Computed values

Task: estimate the r2SCAN+rVV10 result for a neutral Te monovacancy (V_Te) in Ag₂MgGeTe₄ in I4̄2m, no. 121.
Answer: vacancy-induced Δμ_tot 0.00 μB

Task: estimate the HISS result for CaB₂C₂ in I4/mcm, no. 140.
Answer: calculated electronic band gap at the HISS level 1.30 eV and calculated E_g^dir − E_g (HISS) 0.76 eV

Q: What does RPBE against the same mixture relaxed again give for Ti₂Ta₄Al₇ in R3̄m, no. 166 (compare: mixture)?
A: The RPBE formation energy with respect to the mixture of competing phases is 44 meV/atom.

Task: estimate the r²SCAN result for Y₂InS in P6₃/mmc, no. 194.
Answer: formation energy -1.41 eV/atom